AFQMC on the volume (against r2SCAN) gives zircon-type YAsO4 (I41/amd) a correction by AFQMC to the volume of -0.5 %.
AFQMC on the volume (against r2SCAN) predicts that cubic Sr2OsH6 (strontium osmium hydride) (Fm-3m) has a correction by AFQMC to the volume of -2.4 %.
AFQMC on the volume (against r2SCAN) gives monoclinic SrY2Te4 (strontium yttrium telluride) (P2/m) a correction by AFQMC to the volume of -2.6 %.
AFQMC on the volume (against r2SCAN) gives ZrSnO4 (Cmmm) a correction by AFQMC to the volume of -1.3 %.
AFQMC on the volume (against r2SCAN) predicts that tetragonal CuZn2AlTe4 (copper zinc aluminum telluride) (I-42m) has a correction by AFQMC to the volume of -0.5 %.